Calculated properties

Within PBEsol, Hf4Mn2Fe3Co3 in P-1 is found to have an average volume per atom of 13.3 A^3/atom. Ta2SnO6 in C2/c (+1% uniaxial strain along [010]) was studied in r²SCAN+D3(BJ)-ATM, where its strain energy per atom equals 0.626 meV per atom and its uniaxial stress σ (positive in tension) equals 1.590 GPa. ScZr4TiGe4 in P4/m (on the lattice of ScZr4TiSi4) was studied in PET-OMat-S (machine-learned potential), where its stiffness matrix element C44 equals 106.2 GPa, its Poisson's ratio (Voigt–Reuss–Hill average) equals 0.269, its longitudinal wave velocity of the polycrystalline aggregate equals 5.909 km s⁻¹, its transverse sound velocity v_t of the polycrystalline aggregate equals 3.323 km s⁻¹ and its Debye temperature from elastic constants equals 417.8 K. Within SevenNet-l3i5 (machine-learned potential), MoMnIrGe in F-43m is found to have a G_H of 25.51 GPa, a VRH Young's modulus of 73.51 GPa, a stiffness matrix element C11 of 218.1 GPa, a stiffness matrix element C12 of 202.2 GPa, a stiffness matrix element C44 of 52.62 GPa and a Poisson's ratio (Voigt–Reuss–Hill average) of 0.441. Within HSE06+D3, CF4 in C2/c (at 8 GPa) is found to have a lattice constant a of 7.748 angstrom, a unit cell dimension b of 3.786 angstrom, a unit-cell edge length c of 7.368 angstrom, a crystal density of 3.070 g/cc and a mean nearest-neighbour distance of 1.319 angstrom. BeZnHg3Te5 in Pm (-3% biaxial strain in the (001) plane, other dimensions held) was studied in GW (G₀W₀@r²SCAN), where its calculated bandgap energy equals 0.84 eV. CrCuAl in I4mm was studied in PBEsol (remark: not the ground state; doubtful), where its average volume per atom equals 12.3 A^3/atom. Within PBEsol, LaZn2In in Fm-3m is found to have an E_f of -0.36 eV atom⁻¹. Within r2SCAN, ZrCo3Ge2Si2 in Pm is found to have a d_avg (Co site to first-shell neighbours) of 2.480 angstrom. Rb2LaLuTe4 in P2/m was studied in HSEsol, where its calculated E_g^dir equals 2.045 eV and its m_h* (harmonic average over directions) equals 0.377 mₑ. Within PBEsol, MgCdTe2 in P-4m2 is found to have a stiffness matrix element C13 of 33.61 GPa, a stiffness matrix element C33 of 48.24 GPa, a stiffness matrix element C44 of 17.79 GPa, a Poisson's ratio (Voigt–Reuss–Hill average) of 0.352, a longitudinal wave velocity of the polycrystalline aggregate of 3.412 km s⁻¹ and a transverse sound velocity v_t of the polycrystalline aggregate of 1.632 km s⁻¹. Y6WO12 in R-3 (+2% uniaxial strain along [0001], other dimensions held) was studied in HSE06, where its mean nearest-neighbour distance equals 2.095 angstrom, its minimum first-shell distance around Y equals 2.187 angstrom and its longest center-to-vertex distance in the Y coordination polyhedron equals 2.707 angstrom. NiAu3In in I4mm (at 10 GPa) was studied in r2SCAN, where its DOS near E_F (about ±0.2 eV) equals 0.453 states/eV per atom. Hf2OsIn in P4/mmm was studied in SG4, where its stiffness matrix element C44 equals 46.60 GPa, its Poisson's ratio (Voigt–Reuss–Hill average) equals 0.314, its longitudinal wave velocity of the polycrystalline aggregate equals 3.869 km s⁻¹, its transverse sound velocity v_t of the polycrystalline aggregate equals 2.014 km s⁻¹ and its Debye temperature from elastic constants equals 250.7 K. Within optB88-vdW, BaPdS2 in Cmcm (-3% biaxial strain in the (001) plane) is found to have a calculated bandgap energy of 0.43 eV. Ru2Co11NiZn2 in I4/mmm (-2% biaxial strain in the (001) plane) was studied in PBEsol, where its strain along the (001) plane normal equals 2.488 %.